Formula  Space group  Functional  Remark  Formation energy [eV/atom]  observed
Ag$_{3}$AuSn  Cm  r2SCAN+rVV10  doubtful: it includes the strain energy of another functional's geometry  -0.04  -
ordered Ge$_{0.4}$Si$_{0.6}$  R3m  AM05  doubtful: it includes the strain energy of another functional's geometry  0.01  -
Zn$_{2}$GaAl$_{2}$  P$\bar{3}$m1  r2SCAN+D3(BJ)  -  0.18  -
NbMoCuAl$_{3}$  R3m  HSE06  -  -0.35  -
LuSc$_{3}$S$_{3}$O$_{4}$  Amm2  optB86b-vdW  doubtful: it includes the strain energy of another functional's geometry  -2.97  -
ordered Pt$_{2}$Ge$_{0.5}$Si$_{0.5}$  P4mm  PBEsol  -  -0.46  -
Pb$_{4}$MgSe$_{2}$Te$_{3}$  R3m  MACE-MPA-0 (machine-learned potential)  -  -0.56  -
ordered CdS$_{0.2}$Te$_{0.8}$  I$\bar{4}$  PBEsol  -  -0.42  -
CdY$_{2}$Ag  Fm$\bar{3}$m  HSE06  doubtful: it includes the strain energy of another functional's geometry  -0.37  -
ZrRu$_{4}$Al$_{3}$  P4/mmm  HSE06  -  -0.86  -
Zr$_{3}$C  Immm  MACE-MPA-0 (machine-learned potential)  -  -0.41  -
NiGa$_{2}$Al$_{6}$  P$\bar{6}$2m  r2SCAN  -  -0.16  -
RbKMgGeO4  I-4  SevenNet-l3i5 (machine-learned potential)  -  -2.00  -
Ni$_{2}$PdInSn$_{2}$  Imma  r2SCAN  -  -0.30  -
Ga$_{2}$Al$_{2}$BP$_{5}$  R3m  r2SCAN+rVV10  -  -0.43  -
Pd$_{3}$FeAg$_{2}$  P4/mmm  HSE06  -  -0.24  -
Al$_{4}$PAs$_{2}$Sb  R3m  LDA  doubtful: it includes the strain energy of another functional's geometry  -0.40  -
TiCoMo  Imma  HSE06  -  0.17  -
RaTe$_{3}$  P$\bar{4}$2$_{1}$m  r2SCAN  -  -1.03  -
beta-PbO  Pbcm  LDA  -  -1.30  formation enthalpy -217.3 kJ/mol (massicot (yellow), 298.15 K)
Pt$_{2}$CuAl$_{3}$  P$\bar{3}$m1  HSE06  -  -0.90  -
c-trihafnium tetranitride  -  PBEsol  -  -1.71  -
Ag$_{2}$MgGeSe$_{2}$Te$_{2}$  C2  HSE06  -  -0.46  -
SrH$_{2}$CaO$_{2}$BrCl  Cm  PBEsol  -  -2.14  -
PdCuIn4  I422  PET-OMat-S (machine-learned potential)  -  -0.19  -
HfTiZn2  P4mm  OFR2  -  -0.15  -
Hf$_{3}$TaO  Pm$\bar{3}$m  WC  -  -1.05  -
Nb6PtAu  Pm-3  r2SCAN  -  -0.30  -
MgTaRh$_{2}$  Fm$\bar{3}$m  BEEF-vdW  -  -0.55  -
RhSn$_{2}$  I4/mcm  r2SCAN  -  -0.36  -
Mg$_{2}$Hf$_{2}$Zr  I4/mmm  r2SCAN+SOC  -  0.03  -
Mg2ZnO3  Immm  MACE-MPA-0 (machine-learned potential)  -  -2.37  -